DFT results

HSEsol run on Cr3Si-type Mo3Sn, Mn_Mo center, 1-in-24 replacement (remark: doubtful) finished: net spin moment of the cell = 3.204 μB
PET-OMAD-S (machine-learned potential) run on TiHf5Zr3 in P-62m finished: shear modulus (Hill average) = 42.92 GPa, Young's modulus (Hill average) = 113.0 GPa, highest zone-centre vibration of the computed cell = 176.8 cm⁻¹, energy of mixing from TiZr8 and TiHf8 in the P6/mmm structure = -11.47 meV/atom, Poisson's ratio (Hill average) = 0.316, longitudinal speed of sound in a polycrystal = 3.884 km/s
HSE12s run on K2NaGaH6 in Fm-3m finished: volume = 13.2 Å³/atom
r2SCAN meta-GGA run on CdZn4S2Se3 in Imm2 finished: hole mass (harmonic mean over directions) = 0.356 m_e
r2SCAN+rVV10 run on Li2MnBr5 in Cm, Cd_Mn center, 1-in-4 replacement finished: net spin moment of the cell = 3 μB, largest spin moment on one atom = 3.870 μB
r2SCAN meta-GGA run on Zr2Te in C2/m, neutral Zr-on-Te antisite (site 2 of 2), 36-atom cell, Zr-rich finished: defect formation energy = 1.67 eV
DFT-LDA run on CaMn2Bi2 in P-3m1, neutral Mn_Bi center, supercell of 30 atoms (remark: doubtful: the moment doesn't fit the electron count, so bands are partly filled on this k-mesh) finished: net spin moment of the cell = 4.906 μB, largest spin moment on one atom = 4.506 μB
DFT (PBEsol) run on MgYAu4Zn2 in R-3m, Sc_Y center, 1-in-4 replacement finished: substitution energy = 0.28 eV
r2SCAN meta-GGA run on LaAg3Al in I4mm, Ge_Al center, 1-in-5 replacement finished: substitution energy = -0.50 eV
PBE0-1/3 run on Cu2In2SeS3 in C2 finished: computed band gap = 2.56 eV; vs measured: CuInS1.5Se0.5 (alloy, I-42d): band gap 1.3 eV (film, spray pyrolysis)
r2SCAN meta-GGA run on SnGeSi4 in I-4m2, neutral Ge_Sn center, supercell of 30 atoms finished: mean outward shift of the defect site's first shell of neighbours = -0.137 Å, largest shift of a host atom = 0.137 Å
r2SCAN+SOC run on MoPt in P4/mmm, (101) surface plane, 9.0 Å thick film finished: density of states within about 0.2 eV of the Fermi level = 0.915 states/eV per atom
r2SCAN meta-GGA run on Au3Zn in P-6m2, (11-20) surface, 7.3 Å film finished: surface energy = 0.96 J/m2
HSE06 hybrid DFT run on PdGeBi in C2/m, (100) surface, 8.8 Å film finished: work function = 4.32 eV
r2SCAN meta-GGA run on copper sulfate in P-42c, (101) surface plane, 7.9 Å thick film finished: largest spin moment on one atom = 0.632 μB
DFT (PBEsol) run on TaIrSi in Pnma, Ag_Ta center, 1-in-8 replacement finished: density of states within about 0.4 eV of the Fermi level = 0.414 states/eV per atom
r2SCAN meta-GGA run on In2GaP2Sb in I-4m2, (100) surface plane, 4.2 Å thick film finished: mean distance to the nearest neighbour = 2.450 Å, distance between the film's outermost nuclei = 5.463 Å, shortest distance between two atoms = 2.278 Å
PBEsol+DMFT run on CrPtNi6 in Fmmm finished: largest lasting moment of a d shell in the paramagnet = 3.339 μB, largest instantaneous moment of a d shell = 3.650 μB
r2SCAN+D4 run on Ga5AlP3Sb3 in Pmm2, neutral P vacancy (site 2 of 3), 24-atom cell, from the pure elements (remark: doubtful: it includes the strain energy of another functional's geometry) finished: defect formation energy = 3.49 eV
HISS run on TiTa2Ru4Al, (110) thin film, t ≈ 9 Å, outermost Al atoms replaced with Ag finished: density of states within about 0.2 eV of the Fermi level = 0.464 states/eV per atom
r2SCAN meta-GGA run on Au3In3S3Te2Se in Cm (remark: doubtful: this method may have relaxed the cell to another structure than the given one) finished: energy of formation = -0.30 eV/atom
SOGGA run on Sn3Ge6Si in Cm, Pb_Sn center (site 1 of 3), 1-in-9 replacement (remark: doubtful: it includes the strain energy of another functional's geometry) finished: substitution energy = 0.69 eV
r2SCAN+SOC run on TaRh in Pmma finished: density of states within about 0.4 eV of the Fermi level = 0.787 states/eV per atom
MACE-MPA-0 (machine-learned potential) run on Si5Ge2CSn2 in Cm finished: bulk modulus = 68 GPa